Computed values

According to r²SCAN, CaPbSn₂Te₂S₂ (Imma) (remark: doubtful: the gap is so narrow that the bands may be inverted) has a directional harmonic mean hole mass ⟨1/m_h*⟩⁻¹ of 0.058 mₑ.
According to r²SCAN-L, CsK₂OCl (P4/mbm) has a directional harmonic mean hole mass ⟨1/m_h*⟩⁻¹ of 0.994 mₑ.
At the r²SCAN+D3(BJ) level, Ge₃As₂P (C2/m) shows a directional harmonic mean hole mass ⟨1/m_h*⟩⁻¹ of 0.321 mₑ.
According to vdW-DF-C09, Cs₂LiSb (Cmcm) (remark: doubtful) has a directional harmonic mean hole mass ⟨1/m_h*⟩⁻¹ of 1.572 mₑ.
At the r²SCAN level, Rb₂Co₂NiS₄ (Fmmm) (remark: doubtful) shows a directional harmonic mean hole mass ⟨1/m_h*⟩⁻¹ of 3.131 mₑ.
At the rVV10 level, ordered Sr₁.₅Ca₀.₅SCl₂ (Pm) shows a directional harmonic mean hole mass ⟨1/m_h*⟩⁻¹ of 1.111 mₑ, a G_VRH of 13.12 GPa, a polycrystalline Young's modulus (Hill) of 33.51 GPa, a highest Γ-point phonon frequency of the simulation cell of 246.4 1/cm, an energy relative to the composition-weighted average of Ca₂SCl₂ and Sr₂SCl₂ in their R3̄m forms of 6.161 meV per atom and a Poisson's ratio (Hill) of 0.278.
At the r²SCAN level, Pb₂Ti₄O₉ClF (Cm) (remark: doubtful) shows a directional harmonic mean hole mass ⟨1/m_h*⟩⁻¹ of 3.719 mₑ.
At the r²SCAN+D3(BJ) level, NaCaClBr₂ (Cmcm) shows a directional harmonic mean hole mass ⟨1/m_h*⟩⁻¹ of 1.423 mₑ.
At the r²SCAN level, ordered In₀.₆Ga₀.₄P (Imm2) shows a directional harmonic mean hole mass ⟨1/m_h*⟩⁻¹ of 0.204 mₑ.
At the vdW-DF3-opt2 level, Sr2Ca2SbBiO (I4mm) shows a directional harmonic mean hole mass ⟨1/m_h*⟩⁻¹ of 0.234 mₑ.
At the r²SCAN+D3(BJ) level, a sheet of Sn4GeS4Se6 (Cm) (2 layers) shows a directional harmonic mean hole mass ⟨1/m_h*⟩⁻¹ of 0.376 mₑ.
At the GGA-PBEsol level, ordered Cu₂HfSe₂.₅S₀.₅ (Pm) (remark: doubtful: the gap is so narrow that the bands may be inverted) shows a directional harmonic mean hole mass ⟨1/m_h*⟩⁻¹ of 0.335 mₑ.
At the rVV10 level, ordered ReSe₀.₅Te₁.₅ (P1̄) shows a directional harmonic mean hole mass ⟨1/m_h*⟩⁻¹ of 0.615 mₑ, a G_VRH of 26.22 GPa, a polycrystalline Young's modulus (Hill) of 66.14 GPa and a Poisson's ratio (Hill) of 0.261.
At the r²SCAN+D3(BJ) level, a sheet of VPO5 (P4/nmm) (2 layers) shows a directional harmonic mean hole mass ⟨1/m_h*⟩⁻¹ of 1.541 mₑ.
At the TASK level, Cu₃VSSe₃ (R3m) shows a directional harmonic mean hole mass ⟨1/m_h*⟩⁻¹ of 0.687 mₑ.
According to rev-vdW-DF2, Ga3InSe2S2 (Cm) has a directional harmonic mean hole mass ⟨1/m_h*⟩⁻¹ of 0.260 mₑ.